TiRh2Sn2 [Pmmn] by r2SCAN => enthalpy of formation -0.6 eV/atom
Bi2Te2O7 [#12] by HSE06 => computed minimum vertical gap between the valence and conduction bands 4.16 eV, computed band gap including spin-orbit coupling 3.40 eV, computed direct band gap with SOC 3.88 eV
V6CoPd [Pm-3] by r2SCAN => ε1 at 633 nm -20, dielectric loss factor ε″ at 633 nm wavelength 39
Y2H2BrCl3 [#156] by r²SCAN+rVV10 => average Bader volume of Y 13.4 Å^3, average Bader volume of H 7.3 Å^3, average Bader volume of Br 32.6 Å^3, average Bader volume of Cl 28.9 Å^3
Sn4AuCu2 [#166] by r2SCAN => modulus of rigidity (G) 28.2 GPa, tensile modulus 75.9 GPa, Poisson ratio 0.35, volumetric mass density 8.94 g/cm³, bulk modulus 81.9 GPa, Ranganathan–Ostoja-Starzewski anisotropy index 0.49
GaCuNi [#8] by r2SCAN => reflectivity for light of wavelength 450 nm 46 %, reflectivity for light of wavelength 550 nm 45 %, reflectivity for light of wavelength 633 nm 54 %, reflectivity for light of wavelength 650 nm 56 %
Cr3Co2O12 [#60] by r²SCAN+U => electron effective mass along the c axis 1.3 mₑ, b-axis electron effective mass 1.4 mₑ
Al2Zn3Ag2 [#12] by r2SCAN => Ag 4d orbital occupancy per atom 9.8, occupied Ag 4d band center relative to the Fermi level -5.90 eV, Zn 3d orbital occupancy per atom 10, occupied Zn 3d band center relative to the Fermi level -7.90 eV, Al 3p orbital occupancy per atom 2.6, occupied Al 3p band center relative to the Fermi level -4.26 eV
AuFeO4 [#109] by r²SCAN+U => E_hull 135 meV/atom, volumetric mass density 8.05 g/cm³, formation enthalpy with spin-orbit coupling -0.712 eV/atom
Pd2Rh2Ce2LaSi4 [#71] by r2SCAN => net magnetization 0.0 μB per atom
Bi3Au [#11] by r²SCAN+rVV10 => computed band gap including spin-orbit coupling 0.00 eV
ThIn2Br6 [#15] by r²SCAN+rVV10 => Br 4p orbital occupancy per atom 5.3, barycentre of the filled part of the Br 4p band referenced to the valence band edge Ev -2.08 eV